Calculated properties

| Compound | Space group | Functional | Maximum local moment m_max [μ_B] | Magnetic polarization J [T] | Magnitude of the spin polarisation P at the Fermi energy [%] | Energy of the lowest non-ferromagnetic order relative to the ferromagnetic state [meV per magnetic atom] |
|---|---|---|---|---|---|---|
| Fe5Co8Ge3 | Pm-3m | r2SCAN | 3.19 | 1.75 | 65 | 124.4 |